We ran PET-OMat-S (machine-learned potential) on orthorhombic TlInAsBr [Fmmm] ((100) biaxial strain, ε<sub>∥</sub> = +2%, ε<sub>⊥</sub> = 0) and found that its energy difference ΔE with respect to the unstrained lattice is 2.983 meV per atom and its ⟨σ<sub>∥</sub>⟩ (tension positive) is 0.685 GPa.
We ran rSCAN on orthorhombic ordered Sn<sub>0.5</sub>Ge<sub>0.5</sub> [Pmna] (biaxially strained by -0.5% in the (001) plane) and found that its DOS near E<sub>F</sub> (about ±0.2 eV) is 0.069 states/eV per atom, its energy difference ΔE with respect to the unstrained lattice is 0.427 meV per atom and its ⟨σ<sub>∥</sub>⟩ (tension positive) is -0.466 GPa.
We ran SevenNet-l3i5 (machine-learned potential) on SbFeO3 [R3m] (-1.5% uniaxial strain along [0001]) and found that its energy difference ΔE with respect to the unstrained lattice is 0.976 meV per atom and its uniaxial stress (tension positive) is -1.543 GPa.
When Li2NaBi [Fm-3m] is calculated with DFT-PBE, the wavenumber of the lowest-lying optical phonon at the Brillouin zone centre (negative if imaginary) is 121.8 cm-1.
When trigonal LiScS<sub>2</sub> (lithium scandium sulfide) [P3m1] (biaxially strained by +2% in the (0001) plane) is calculated with PBE+D3(BJ), the cell parameter a is 4.005 angstrom, the c-axis lattice parameter is 17.86 angstrom, the volumetric mass density is 2.329 g/cm3, the mean NN distance is 2.403 angstrom, the minimum first-shell coordination distance d<sub>min</sub> of Sc is 2.308 angstrom and the largest Sc–ligand distance in the first coordination shell is 2.810 angstrom.
When an ultrathin sheet of BiSbSTe<sub>2</sub> is calculated with DFT (LDA), the computed E<sub>g</sub> is 0.83 eV.
When cubic LaFeS<sub>3</sub> (lanthanum iron sulfide) [Pm-3m] is calculated with revPBE, the DOS near E<sub>F</sub> (about ±0.2 eV) is 0.743 states/eV per atom, the spin polarization P close to the Fermi level is -69.14 % and the maximum site-projected spin moment is 2.481 μ_B.
We ran TPSS on Hf3TiN4 [Pm-3m] and found that its DOS near E<sub>F</sub> (about ±0.2 eV) is 0.378 states/eV per atom.
We ran SevenNet-0 (machine-learned potential) on tetragonal KScHf<sub>2</sub>O<sub>6</sub> (potassium scandium hafnium oxide) [P4/mmm] and found that its volume per atom is 13.5 Å3/atom.
We ran DFT (LDA) on tetragonal ScSn<sub>2</sub>BiO<sub>6</sub> (scandium tin bismuth oxide) [P4/mmm] and found that its volume per atom is 13.7 Å3/atom.
We ran PET-OMAD-S (machine-learned potential) on rhombohedral TiWCN [R3m] (under 12 GPa pressure) and found that its volume per atom is 9.5 Å3/atom.
When trigonal PbSiC<sub>2</sub> [P3m1] is calculated with DFT-PBEsol, the ΔE<sub>f</sub> is 0.86 eV/atom.